Computed values

We ran DFT (r2SCAN) on an additional silver atom in the amorphous Zr2Al2O7 matrix (net charge +1, mean of per-cell minimum-energy sites) (remark: a learned potential made the glass) and found that its Bader charge on the Ag atom is 0.64 e and its net magnetic moment (spin) is 0.0 μ_B.
We ran DFT (r2SCAN) on an additional silver atom in the amorphous Ga2O3 matrix (+1 charge state, average over supercells) (remark: a learned potential made the glass) and found that its Q_Bader(Ag) at the saddle point of the migration path is 0.55 e, its M_tot at the migration TS is 0.0 μ_B, its distance from Ag to its nearest atom at the transition state of migration is 2.15 Å and its E_strain of the glass (transition state of migration) is 2.26 eV.
We ran DFT (r2SCAN) on interstitial Ag in a-SiCN:H with 39 at.% H (net charge +1, mean of per-cell minimum-energy sites) (remark: the glass is a bond-switching model) and found that its Bader charge on the Ag atom is 0.55 e and its net magnetic moment (spin) is 0.0 μ_B.